DFT results

rVV10 predicts that 3R-copper aluminum oxide has a computed band gap Eg of 1.93 eV.